- high-temperature clinoenstatite (magnesium metasilicate), (001) surface plane, 9.8 Å thick film: r2SCAN IP 6.5 eV
- (100) IrPtSi2 surface [Pmn21], 5.3 Å thick film: rev-vdW-DF2 calculated Eg 0.0 eV
- zinc-blende gallium phosphide [F-43m]: PBEsol aggregate compressional wave velocity VP 6.114 km s⁻¹, isotropic aggregate VS 3.573 km s⁻¹, Debye characteristic temperature from elastic data 434.1 K [observed: longitudinal speed of sound = 6.32 km/s (298 K), transverse speed of sound = 3.75 km/s, Debye temperature = 450 K (zincblende)]
- ordered ZrNCl0.75Br0.25, sheet: PBE (remark: doubtful) electron affinity 4.8 eV
- indium phosphide (InP) [I-4m2]: PBE orientationally averaged effective hole mass (harmonic average) 0.088 mₑ [observed: InP (F-43m): hole mass = 0.56 m_e (300 K)]
- W2MoSi6 [Immm]: PET-OMAD-S (machine-learned potential) modulus of rigidity (Hill average) 165.5 GPa, VRH Young's modulus 393.3 GPa
- TiSi3C4 [R3m], neutral missing C atom (site 1 of 4), 32-site supercell: PBEsol mean outward NN displacement Δr around the defect -0.031 Å, maximum host-atom displacement 0.184 Å
- (0001) D019 trititanium aluminide surface, 9.2 Å thick film: PBEsol mean nearest-neighbour (NN) spacing 2.745 Å, distance between the top and bottom atomic planes of the slab 7.010 Å, min. internuclear distance 2.732 Å